compound & case & theory & remark & ΔE$_{seg}$,FS from substitutional bulk Mo, minimum-energy site on either fracture surface, negative if bound [eV] \\
\hline
Re at the Σ5 (210)/[001] symmetric tilt GB in body-centred cubic Mo & area per solute atom of 0.89 nm² & DFT-r2SCAN & not checked against measurements & -0.11 \\